Simulation summary

With DFT-PBEsol, we obtain for the band of the Mo-O stretch of OH bonded to Mo (mixed with the torsion of OH bonded to Mo; 2 modes per cell) at the reacting site after the step O-MoOCl3* + H2O → O-MoOCl2(OH)* + HCl (earlier: MoOCl4 binds at O-H and loses Cl as HCl) on alpha-cristobalite SiO2 (101) surface carrying 4.9 × 10¹⁴ single silanols/cm² (lateral cell size 1.6 nm²) (remark: the product may have lower forms) a mean length of the stretching bonds of 1.816 Å.